bare (111)-oriented platinum surface, surface Pt atom (bonded to H and 9 Pt, and to B of the adsorbate; 0.1 Å above the adsorbate-free surface's top heavy atom; one of 2 alike) beside reacted B2H6 (split into B2H3 (on Pt) and 3 × H (on Pt)), at a coverage of 0.94/nm² / r²SCAN+rVV10 (remark: other products may be lower) / bond length Pt-H 1.86 Å / shortest bond length Pt-Pt 2.77 Å / longest bond length Pt-Pt 2.88 Å / bond length Pt-B (to the adsorbate) 2.09 Å